Calculated properties

the product complex for the gas-phase ligand-exchange reaction GeH2(CH3)2 + Al(CH3)3 → GeH(CH3)3 + AlH(CH3)2 (singlet) was studied in ωB97X-D3(BJ), where its Al-H distance (bond that the reaction forms) equals 1.60 Å and its Al-H Mayer bond order (bond that the reaction forms) equals 0.90.

the reactant complex of the gas-phase ligand exchange WH2Cp2 + Al(C2H5)3 → WH(C2H5)Cp2 + AlH(C2H5)2 (singlet) was studied in ωB97X-D3(BJ), where its Al-H distance (bond that the reaction forms) equals 1.98 Å and its Al-H Mayer bond order (bond that the reaction forms) equals 0.16.

Within ωB97X-D3(BJ), the transition state of the gas-phase ligand exchange GeH(CH3)3 + Al(CH3)3 → Ge(CH3)4 + AlH(CH3)2 (singlet path) is found to have a Al-H distance (forming bond) of 1.66 Å and a Al-H Mayer bond order (forming bond) of 0.50.